PbGe3Se4 (space group Pm) by strained cells' levels (r²SCAN, without spin-orbit coupling) => valence-band deformation potential 3.6 eV
β-cadmium diphosphide (space group P43212) by strained cells' levels (r²SCAN, without spin-orbit coupling) => valence-band deformation potential 0.8 eV
InCdAsS (space group R3m) by strained cells' levels (r²SCAN, without spin-orbit coupling) => valence-band deformation potential 2.8 eV
Ba3ScCO3F7 (space group Cmcm) by strained cells' levels (r²SCAN, without spin-orbit coupling) => valence-band deformation potential 2.7 eV
BeHgSe2 (space group I-42d), temperature: 600, bands: hse06, carriers: holes, doping: 19 by strained cells' levels (r²SCAN, without spin-orbit coupling) => valence-band deformation potential 1.5 eV
K2TiO3 (space group Cmcm) by strained cells' levels (r²SCAN, without spin-orbit coupling) => valence-band deformation potential 2.7 eV
CaLiAs (space group Pnma) by strained cells' levels (r²SCAN, without spin-orbit coupling) => valence-band deformation potential 2.5 eV
Na2MgGeO4 (space group Pc) by strained cells' levels (r²SCAN, without spin-orbit coupling) => valence-band deformation potential 2.5 eV
AlCdSbS (space group R3m) by strained cells' levels (r²SCAN, without spin-orbit coupling) => valence-band deformation potential 3.5 eV
Mg7SiN6 (space group Ibam) by strained cells' levels (r²SCAN, without spin-orbit coupling) => valence-band deformation potential 2.4 eV
InZnPS (space group R3m) by strained cells' levels (r²SCAN, without spin-orbit coupling) => valence-band deformation potential 3.0 eV
Sr5As3Cl (space group P63/mcm) by strained cells' levels (r²SCAN, without spin-orbit coupling) => valence-band deformation potential 1.7 eV